Calculated properties

V_O with added S near the a-HfO2/a-In2O3 interface, a-In2O3 side of interface 1, d = 0.6 Å by HISS (remark: one site in one model; the glass itself may hold the carrier; the passivant doesn't stay bonded at the defect; includes a wider rearrangement of the stack; the same calculation in HSE06 missed its lab check) => (+4/+2) charge transition level above the VBM of amorphous In2O3 2.25 eV